{"formula": "wurtzite-derived Zn3WN4", "xc": "Boltzmann equation in r²SCAN", "Wigner coherence term as a fraction of the total lattice thermal conductivity at 300 K (r2SCAN, Boltzmann transport) [%]": 0.48, "highest-to-lowest directional ratio of lattice thermal conductivity κl at 300 K obtained by solving the BTE with r2SCAN force constants": 1.25, "r2SCAN phonon thermal conductivity κph in the direction of poorest heat conduction at 300 K [W/m·K]": 33.2, "average phonon broadening relative to mode frequency at 300 K from the BTE with the r2SCAN functional [%]": 0.57, "r2SCAN BTE lattice thermal conductivity at 300 K, averaged over x, y and z [W/m·K]": 37.12}